DFT results

[r2SCAN+U+rVV10] copper plutonium bromide (Cu₅PuBr₁₂) [C2/m]: degree of transport spin polarisation = 70 %
[r2SCAN] rubidium chromium arsenide (Rb₂Cr₃As₃) [Amm2]: degree of transport spin polarisation = -41 %
[r2SCAN+U] radium gadolinium manganese oxide (RaGdMn₂O₅) [P4/mmm]: degree of transport spin polarisation = 0.0 %
[r2SCAN+U+rVV10] cesium lithium manganese bromide (Cs₂LiMnBr₆) [P3̄m1]: degree of transport spin polarisation = 100 %
[r2SCAN+rVV10] Hg2UCl5 [I4/mmm]: degree of transport spin polarisation = -8 %
[r2SCAN] LiYbNb2O6F [I-4m2]: degree of transport spin polarisation = 19 %
[r2SCAN+U+rVV10] cesium potassium chromium bromide (Cs₂KCr₂Br₇) [I4/mmm]: degree of transport spin polarisation = 100 %
[r2SCAN+rVV10] thallium cerium selenide (TlCe₂Se₆) [Immm]: degree of transport spin polarisation = 100 %